Formula, Space group, Method, Remark, Formation energy [eV per atom], experimental value
HfTaAl2, Cmmm, r²SCAN, -, -0.32, -
Pb4AsSbBr2, P2/m, r²SCAN+rVV10+SOC, -, -0.46, -
Be2CdZnSe4, R3m, LDA, -, -0.63, -
Ti2SSeTe2, Pm, r²SCAN+rVV10, -, -1.16, -
MgPbAsP, I212121, r²SCAN, -, -0.25, -
K2MgGeCl6, R-3, r²SCAN, -, -1.80, -
Nb4N2SnS, P-6m2, HSE06, -, -0.81, -
BaRu2SiP, I4mm, GGA-PBEsol, -, -0.81, -
InGa5Sb6, P3m1, HSE06, -, -0.24, -
ZnAsSe, P-3m1, r²SCAN+D3(BJ), -, -0.35, -
Rb4OSe, P4/mmm, r²SCAN+D4, -, -1.09, -
ZrTaZn, Imma, r²SCAN+SOC, -, -0.07, -
Na2H2I3Br, Fmm2, PET-OMat-S (machine-learned potential), -, -0.76, -
TiSiC2, P6_3mc, RPA@r²SCAN, -, -0.13, -
CoMnCr4Se8, F-43m, r²SCAN, not the ground state, -0.80, -
PtCoSi, P4/nmm, HSE06, -, -0.43, -
Ba2LaAu, P4/mmm, r²SCAN+SOC, -, -0.26, -
CdAlSbSe, R3m, GGA-PBEsol, -, -0.37, -
Bi2InO4F, C2/m, r²SCAN+D3(BJ), -, -1.70, -
BaCaAu2AsP, C2/m, GGA-PBEsol, -, -0.93, -
Na2HgTe, Fm-3m, GGA-PBEsol, -, -0.63, -
rock-salt ZnTe, -, LDA, -, -0.15, "ZnTe (zincblende, F-43m): formation enthalpy = -119.2 kJ/mol (298 K)"
CsBe4As3, P4/mmm, LDA, doubtful: it includes the strain energy of another functional's geometry, -0.26, -
half-Heusler LiCaP, -, GGA-PBEsol, -, -0.97, -